AlN [P63mc], ordered alloy with O on 1 of 8 N sites, wurtzite structure, neutral Al8N7O cell of symmetry P1
functional: r²SCAN
remark: a metastable form, as the cell has a lower one with no load; good to about 1 Å³
volume change per O atom (from the pure host): 2.0 Å³